First-principles data

With DFT-r2SCAN, we obtain for an O atom (bonded to 2 Ga and 1 Zn; to 1 In, 1 Ga and 1 Zn without the defect; 3.00 Å from the defect) at interstitial H (charge -1; as a hydroxyl; nearest metals Zn at 2.6 Å, In at 2.7 Å, In at 2.7 Å, Ga at 3.0 Å and Ga at 3.3 Å) in low-density non-crystalline InGaZnO4 (mass density 5.24 g/cm³) (remark: not checked against measurements; a learned potential made the glass; metals trap two of the electrons, and in HSE06 such forms are almost never as stable as charge +1; includes a lasting rearrangement of the glass; without the cell's charged background, about 0.2 eV higher per unit of positive charge; with the core hole its sign may differ) an initial-state O 1s binding-energy shift (relative to its element's mean in the defect-free film) of -0.38 eV and an initial-state O 1s binding-energy shift (relative to the same atom without the defect) of -0.27 eV.